Formula & Case & Method & Remark & out-of-plane polarisation at the film centre normalised to the bulk value [%] \\
\hline
short-circuited Ni/PbZr$_{0.5}$Ti$_{0.5}$O$_{3}$/Ni heterostructure (tetragonal P4mm film, all layers (001)-oriented) & 17 cation planes thick, ending in (Zr,Ti)O2, ordered alloy, fcc Ni strained to fit the film, abrupt single-domain model & r²SCAN+rVV10 & not checked against measurements; carriers spilled into the film in r2SCAN+rVV10, so barriers and fields reflect a pinned band edge, not the interface & 85 \\
wurtzite Al$_{0.67}$Sc$_{0.33}$N(0001) film sandwiched between two Mo(110) electrodes under short-circuit boundary conditions & 8 cation planes thick, ordered alloy with zigzag chains of the rarer cation, bcc Mo strained to fit the film, abrupt single-domain model, with 1 N removed and 1 O added for each outermost cation at its top interface, polarized away from the top interface & r²SCAN+rVV10 & not checked against measurements & 103 \\
wurtzite ZnO(0001) film sandwiched between two Ta(110) electrodes under short-circuit boundary conditions & 8 cation planes thick, bcc Ta strained to fit the film, single domain & r²SCAN+rVV10 & not checked against measurements; an electrode reconstructed; an interface reacted; a band edge is near the Fermi level in r2SCAN+rVV10, so carriers may spill into the film & 102 \\
short-circuited Mo(110)/ZrO$_{2}$(001)/Mo(110) capacitor with a polar Pca2_1 film & 8 cation planes thick, bcc Mo strained to fit the film, abrupt single-domain model, polarization counted from cubic fluorite, with 1/2 H added for each outermost cation at its top interface, polarized away from the top interface & r²SCAN+rVV10 & not checked against measurements & 96 \\
short-circuited TiN(111)/HfO$_{2}$(001)/TiN(111) capacitor with a polar Pca2_1 film and Ti-terminated electrodes & 8 cation planes thick, rock-salt TiN strained to fit the film, abrupt single-domain model, polarization counted from cubic fluorite, with 1/2 O added for each outermost cation at its top interface, polarized toward the top interface & r²SCAN+rVV10 & not checked against measurements & 95 \\
shorted capacitor of tetragonal (P4mm) BaTiO3 (001) between Ru(0001) electrodes & 11 cation planes thick, ending in BaO, hcp Ru strained to fit the film, single domain & r²SCAN+rVV10 & not checked against measurements; an interface reacted & 104 \\